r2SCAN+rVV10 predicts that the 237Np Mössbauer spectrum of AuNpI5 [#15] has an isomeric shift of Np referred to NpAl2 of 6 mm/s.
r2SCAN+rVV10 gives the 237Np Mössbauer spectrum of PdNpBr6 [#12] an isomeric shift of Np referred to NpAl2 of -1 mm/s.
r2SCAN+rVV10 gives the 237Np Mössbauer spectrum of Cs2NpO2S2 [#12] an isomeric shift of Np referred to NpAl2 of -45 mm/s.
r2SCAN meta-GGA gives the 237Np Mössbauer spectrum of Rb2TlNpO6 [#139] an isomeric shift of Np referred to NpAl2 of -77 mm/s, a Np quadrupole interaction eQV_zz of -61.27 mm/s, an electric field gradient V_zz at Np of -31.3 ×10²¹ V/m² and a Np quadrupolar asymmetry parameter η_Q of 0.00.
r2SCAN+rVV10 predicts that the 237Np Mössbauer spectrum of TlNpBr4 [#15] has an isomeric shift of Np referred to NpAl2 of 29 mm/s.
r2SCAN+rVV10 gives the 237Np Mössbauer spectrum of Sr2NpSe4 [Pbam] an isomeric shift of Np referred to NpAl2 of 0.00 mm/s.
r2SCAN meta-GGA predicts that the 237Np Mössbauer spectrum of K2NpIr3O12 [#166] has an isomeric shift of Np referred to NpAl2 of -59 mm/s.
r2SCAN meta-GGA gives the 237Np Mössbauer spectrum of Ba2NpO2(PO4)2 [#12] an isomeric shift of Np referred to NpAl2 of -49 mm/s.
r2SCAN meta-GGA predicts that the 237Np Mössbauer spectrum of Rb2Co2NpS4 [#12] has an isomeric shift of Np referred to NpAl2 of 15 mm/s.
r2SCAN meta-GGA gives the 237Np Mössbauer spectrum of CsNp2F8 [#12] an isomeric shift of Np referred to NpAl2 of 15 mm/s.
r2SCAN meta-GGA gives the 237Np Mössbauer spectrum of MgNpS3 [#11] an isomeric shift of Np referred to NpAl2 of 1 mm/s.
r2SCAN+rVV10 gives the 237Np Mössbauer spectrum of Li3NpPu2Te6 [#12] an isomeric shift of Np referred to NpAl2 of 23 mm/s.